DFT results

Calculations on orthorhombic Al₂Fe₃ [Fdd2] (-1.6% biaxial strain in the (010) plane) with DFT (PBEsol) (remark: doubtful) yield a strain-induced change in total energy of 6.164 meV per atom.

Calculations on antiperovskite Sr3SnO [Pm-3m] (+1.5% shear strain between [110] and [001]) with DFT (PBEsol) yield a strain-induced change in total energy of 0.766 meV per atom and a shear stress component of 0.618 GPa.

Calculations on Ba4Sn3Ge9 [Cm] (-1.6% uniaxial strain along [001]) with PET-OMat-S (machine-learned potential) yield a strain-induced change in total energy of 1.383 meV per atom and an axial stress under uniaxial loading (tensile positive) of -1.005 GPa.

With WC, we obtain for beta-PbO₂ [P4₂/mnm] (+1% biaxial strain in the (001) plane) a strain-induced change in total energy of 1.283 meV per atom and an average in-plane normal stress (+ tensile, − compressive) of 1.497 GPa.